Computed values

## NaCl-type SrO
GW (G0W0@PBEsol) results
calculated band gap: 5.03 eV
measured: band gap 5.8 eV

## TlMgBi (P4/nmm)
SevenNet-0 (machine-learned potential) results
remark: doubtful: it relaxed to a cell whose proportions differ from the given one's by over 8%
formation energy: -0.15 eV per atom